First-principles data

tetragonal Li4RhH4 (I4/m) | PET-MAD-S 1.6 (machine-learned potential) | E_form -0.44 eV per atom
rhombohedral ordered InP0.6As0.2Sb0.2 (R3m) | PET-MAD-S 1.6 (machine-learned potential) | K0 58 GPa
monoclinic TiHf2NbO8 (C2/m) | GGA-PBE | E_form -3.14 eV per atom
ZrTiN2 (P2/m), Hf substituting for Zr (site 3 of 3), 12.5% Hf | r²SCAN+rVV10+SOC | electronic density of states near the Fermi level (within about 0.4 eV) 0.361 states/eV per atom
V, slab cut parallel to the (110) plane, about 11 Å thick | DFT-LDA | WF 5.00 eV
(010) orthorhombic LiBC5 surface (Amm2), 7.6 Å film | RPBE | E_vac − E_VBM 5.18 eV
(001) orthorhombic TiTa2Si6 surface (C222), 13.1 Å film | GGA-PBEsol | WF 4.19 eV
monoclinic ordered In0.5Ga0.25Al0.25N (Pm), neutral N vacancy (site 3 of 4), 32-atom cell | GGA-PBE | mean outward relaxation of the nearest neighbours around the defect 0.000 Å | maximum host-atom displacement 0.272 Å
(11-20) trigonal Al3P2As surface (P3m1), 3.9 Å film | DFT-LDA (remark: doubtful: it includes the strain energy of another functional's geometry) | surface formation energy 0.84 J/m^2
(11-20) hexagonal Mg2PCl surface (P-6m2), 9.0 Å film | PBE0@PBE | E_vac − E_VBM 5.92 eV
CuPt-ordered GaAlAs2 (R3m), (11-20) surface, 4.0 Å film | MS2 (remark: doubtful: it includes the strain energy of another functional's geometry) | surface formation energy 0.65 J/m^2
PtSSe, P substituting for Se in a sheet, 1 in 12 | GGA-PBEsol | ΔE_sub 0.99 eV
(11-20) rhombohedral ordered Cd0.5Zn0.5Se0.5Te0.5 surface (R3m), 6.3 Å film | Stillinger-Weber (force field) | surface formation energy 0.64 J/m^2
tetragonal HfTaB2 (P4/mmm), Cl dopant on a B site (next to 4 Hf and 2 Ta), 1 in 16 | r2SCAN meta-GGA | lattice parameter along the a axis 3.333 Å | c 4.724 Å | mean distance between the dopant and its 6 nearest neighbours 2.476 Å | relative change in mean atomic volume 1.674 %
trigonal InYAl2N4 (P3m1) | PBE0@PBE | computed band-gap energy 3.12 eV
ordered SnS0.5Se0.5, two-dimensional crystal | GGA-PBE | EA 3.21 eV
3R-MoSe2 (R3m), two-dimensional crystal, 2 layers | optB88-vdW | EA 4.09 eV
α-quartz SiO2, Al dopant on a Si site, 1 in 9 | DFT-LDA (remark: doubtful: it includes the strain energy of another functional's geometry) | ΔE_sub 2.69 eV
(010) orthorhombic ordered Cd0.2Hg0.8Se0.8Te0.2 surface (Imm2), 9.0 Å film | GGA-PBE | computed Eg (direct) 0.568 eV
(111) cubic Ni surface (Fm-3m), 10.2 Å film | ADP (force field) | surface formation energy 2.00 J/m^2; vs experiment: Ni (Fm-3m): mean surface energy 1.86 J/m² (in ultra high vacuum or helium)
cubic ordered CdSe0.75S0.25 (Pm-3m), In dopant on a Cd site (next to 6 Se), 25% In | DFT-LDA | electronic density of states near the Fermi level (within about 0.4 eV) 0.125 states/eV per atom
trigonal ordered In0.5Al0.5N (P3m1), Si dopant on a N site (next to 3 Al and 1 In), under +1.6% of biaxial strain in the (0001) plane (on the ordered crystal's own axes), 5.56% Si | GGA-PBEsol | computed width of the largest electronic gap close to EF 0.219 eV | computed ε(lowest unoccupied) − ε(highest occupied) 0.000 eV; vs experiment: In0.5Al0.5N (alloy, wurtzite, P63mc): optical gap 2.56 eV (film, sputtered on sapphire, degenerate n-type 10^20-10^21 cm-3, Burstein-Moss shifted)
monoclinic CsReN2F2 (C2/c) | GGA-PBEsol | minimum nearest-neighbour distance 1.736 Å
orthorhombic ordered In0.2Al0.8As0.8Sb0.2 (Imm2) | PBE+D4 | computed Eg (direct) 1.005 eV